Computed values

Calculations on Sc4Co3 (R-3m) with PBEsol yield a lowest optical-branch frequency at the BZ center (negative for an imaginary mode) of 124.4 cm-1.
With PBEsol, we obtain for Cu2Al5 (R-3m) ((0001) in-plane biaxial strain of +1.6%) an average volume per atom of 15 Å³/atom.